First-principles data

We ran r²SCAN on a Si vacancy near the interface of amorphous SiO2 on amorphous InGaZnO4 (1.8 Å into the amorphous SiO2 from interface 1) (remark: one site in one model; a metastable level in HSE06; the defect moves or rebonds away from this site; includes a wider rearrangement of the stack; an unsure charge correction; the same calculation in HSE06 missed its lab check) and found that its transition level above valence band of amorphous InGaZnO4 (-3/-4) is 0.34 eV.